Calculated properties

## Al8As5PSb2 (Pm), neutral phosphorus-on-antimony antisite defect (P_Sb) (site 1 of 2), 48-atom cell
HSE06 results
calculated maximum gap around the Fermi energy: 1.621 eV
calculated HOMO-LUMO gap: 1.621 eV

## GaP, gallium-site selenium (Se_Ga), 1 in 16
HSE06 results
remark: doubtful
calculated maximum gap around the Fermi energy: 0.634 eV
experiment: GaP (F-43m): band gap 2.3 eV (p-type)